Computed values

crystal	symmetry	case	theory	remark	result
low quartz (SiO₂)	-	Hf substituting for Si adjacent to S substituting for O (Hf(Si)–S(O)), charge +3, spin 1/2, about C1 symmetry, nucleus: S with 1 O at 1.58 Å and 1 Si at 2.34 Å, part of the defect and with the most spin	r²SCAN on HSE06 geometries	the isotropic part lacks core polarization	isotropic ³³S hyperfine constant 72.9 MHz; dipolar part T of the ³³S hyperfine tensor (A∥ = A_iso + 2T) 78.4 MHz
NbC	Fm3̄m, cubic	vacancy-mediated Ge diffusion, on the C sublattice, in a pair with one C vacancy	RPBE on r²SCAN geometries	not checked against measurements; the ideal crystal is unstable in this method	binding energy of the solute–vacancy pair (positive values mean binding) -0.02 eV
AlN	-	Tc substituting for Al (Tc(Al)), charge -2, spin 2, about Cs symmetry, nucleus: Al with 4 N at 1.82 to 1.91 Å, 3.33 Å from the atom with the most spin, mean of 2 alike	PBEsol on HSE06 geometries	the isotropic part lacks core polarization	²⁷Al isotropic hyperfine coupling constant 4.62 MHz; axial part b of the aluminum-27 hyperfine interaction (A∥ = A_iso + 2b) 0.43 MHz
GaAlAs₂ (space group P-4m2) in which Mg replaces 6.25% of the Ga atoms (6.8×10²⁰ cm⁻³)	-	periodically doped ordered alloy, neutral impurities, r2SCAN cell parameters from before doping, excluding SOC	HSE06 on r²SCAN geometries	not checked against measurements	number of mobile holes per impurity atom 1; calculated band gap Eg of the undoped host 1.825 eV
third saddle point on the aqueous path for Hf-O bond breaking in Hf(OH)F₂-OHf(OH)₃ (cluster model for HfO₂) by HF and H₃O⁺	-	3 further explicit waters, etchant at 1 mol/L, its parts already together, a path on which the metal first binds the new group; at this point: Hf-O breaks	B3LYP-D4/C-PCM	-	Hf-O bond distance (bond to the leaving group) 2.899 Å; imaginary frequency magnitude 107 cm-1
(2×1) Ge(100) with one iodine atom chemisorbed on each atom of the surface dimers	-	etch step (*Ge)2(*GeI)GeI + HI(g) → (*Ge)2GeI2 + *GeHI (HI breaking the Ge-Ge dimer bond), lateral cell size: 1.28 nm²	HSE06-D3(BJ)//r²SCAN+rVV10	its k-points omit Γ, so the gap may be too wide	calculated pre-reaction bandgap of the thin slab with surface states 1.51 eV; highest occupied level of the slab relative to the vacuum level before reaction -5.81 eV; slab LUMO energy vs. vacuum before the reaction step -4.30 eV; calculated thin-slab band gap including surface states at the transition state 0.86 eV; calculated gap between the highest occupied and lowest unoccupied levels of the thin slab with adsorbed products, including surface states 1.49 eV
F/a-Al₂O₃ at 7.2 F atoms nm⁻²	-	C atom (bonded to 2 C and F; one of 2 alike) of intact adsorbed hexafluorobutadiene, adsorbate coverage of 0.90 per nm²	r²SCAN ΔSCF on r²SCAN+rVV10 geometries	not checked against measurements; one small patch, and a learned potential made the glass; the surface is metastable, as it has a lower form	C 1s core-level shift (CLS) vs. C bonded to 2 C and F in gas-phase C₄F₆ 0.19 eV; initial-state part of the C 1s shift (relative to C bonded to 2 C and F in gaseous C4F6) 1.01 eV; final-state (screening) part of the C 1s shift (relative to C bonded to 2 C and F in gaseous C4F6) -0.82 eV
m-HfO₂	-	In substituting for Hf adjacent to Nb substituting for Hf (In(Hf)–Nb(Hf)), total magnetic moment 1 μB for q = -1 and 2 μB for q = -2, metastable configuration at q = -1	HSE06 + one-dimensional multiphonon theory	the pair isn't bound at some charges; such values missed their lab check badly, and real capture can be far faster	electron capture cross-section σn at room temperature via direct multiphonon emission, defect charge q = -1 before capture 2.6e-17 cm²; electron capture cross-section σn at 150 K via direct multiphonon emission, defect charge q = -1 before capture 6.9e-18 cm²; electron capture cross-section σn at 450 K via direct multiphonon emission, defect charge q = -1 before capture 4.4e-17 cm²; Cn (300 K, direct multiphonon capture, defect charge q = -1 before capture) 2.4e-10 cm³/s; activation energy of the electron capture cross-section near 300 K, charge state -1 0.04 eV
Br₂-induced oxidation in water of the In–As linkage in an InCl₂(H₂O)–AsH₂ cluster representing InAs	-	3 addl. explicit H2O, 1 M etchant, alt. path (not lowest found), stepwise oxidation	LC-ωPBE-D3(BJ)/SMD//B3LYP-D4	this method missed its lab check; rough, as a constrained structure stands in for a saddle; the metal has fewer neighbors than in many solids, so may react far more easily than its film; the metal may hold too few waters; ωB97M-V's barriers on metals are below measured ones	largest free energy barrier at 25 °C measured from the reactants or any preceding minimum 12.3 kJ mol⁻¹
unsupported 8-cation-layer (110) slab cleaved from ferroelectric o-Hf₀.₅Zr₀.₅O₂ (Pca21)	-	polarization along c, alternating Hf/Zr cation planes, 37 Å² surface cell with 1 O added per face in a peroxo configuration	r²SCAN+rVV10	not checked against measurements	interlayer relaxation between cation layers 1 and 2 relative to the bulk (numbered from the surface, averaged over both faces) -8.2 %; interlayer relaxation between cation layers 2 and 3 relative to the bulk (numbered from the surface, averaged over both faces) 3.2 %; interlayer relaxation between cation layers 3 and 4 relative to the bulk (numbered from the surface, averaged over both faces) -1.2 %; interlayer relaxation between cation layers 4 and 5 relative to the bulk (numbered from the surface, averaged over both faces) 0.6 %
GaSe/ZrSSe van der Waals heterostructure with GaSe below and ZrSSe above, AbbA BcA stacked, ZrSSe sequence Se-Zr-S from the bottom	-	stacking order: bottom → top, anions: uppercase, in-plane lattices: strained to match	rev-vdW-DF2	not checked against measurements; sensitive to the choice of valence shells	interlayer distance between facing atomic planes 3.101 Å
RuTi	Pm3̄m, cubic	interstitial O atom (Oᵢ), energetically preferred site, O with 2 Ru and 4 Ti neighbors, referenced to O₂ gas	PBEsol on rescaled r²SCAN geometries	not checked against measurements	solution energy E_sol excluding zero-point energy -1.52 eV; dissolution energy with r2SCAN zero-point correction -1.49 eV
(2×1) Si(100) with one bromine atom chemisorbed on each atom of the surface dimers	-	etch step (*Si)2(*SiBr)SiBr + MeOH(g) → (*Si)2(*SiBr)Si(OCH3) + HBr(g) (MeOH replacing Br), lateral cell size: 1.18 nm²	rev-vdW-DF2//r²SCAN+rVV10	not checked against measurements	reactant adsorption energy (negative if bound) -0.21 eV; energy of reaction for infinitely separated reactants and products 0.11 eV; final-state energy relative to the separated reactants (products still adsorbed) -0.09 eV; desorption energy of the gas-phase product 0.20 eV
ZnO	-	Ga substituting for Zn adjacent to a vacant O site (Ga(Zn)–Va(O)), total magnetic moment 0 μB for q = +3 and 1 μB for q = +2, metastable configuration at q = +2	DFT-HSE06	one charge is never the lowest (negative U); the pair isn't bound at some charges; from an extrapolated curve; such values missed their lab check	Franck–Condon shift dFC in charge state +2, from the geometry of charge state +3 0.93 eV; Huang–Rhys factor S for relaxation in charge state +2 from the geometry of charge state +3 50
pristine cobalt (0001) substrate	-	W atom (in C4O4W; bonded to 4 C, and to 3 Co of the surface) of the adsorbed product of the step W(CO)5* → W(CO)4* + CO* (earlier: W(CO)6 dissociates at its bond to CO), adsorbate coverage of 1.19 per nm²	r²SCAN on r²SCAN+rVV10 geometries	the product may have lower forms	ground-state Bader charge of W 1.28 e; Bader charge on W in the core-hole state, including the charge of the hole 0.86 e; Bader electrons gained by the adsorbate upon core-hole creation (overestimates the charge transfer) 1.11
the reaction Ir(acac)3(g) + 9 O3(g) → Ir(s) + 15 CO(g) + 21/2 H2(g) + 9 O2(g)	-	acac: acetylacetonate	r²SCAN+rVV10//rev-vdW-DF2	this method missed its lab check, putting depositions too far uphill	electronic energy of reaction -11.86 eV; ΔrG at 200 °C, pi = 1 bar for every gas -31.79 eV; ΔrG at 300 °C, pi = 1 bar for every gas -35.35 eV; ΔrG at 400 °C, pi = 1 bar for every gas -38.88 eV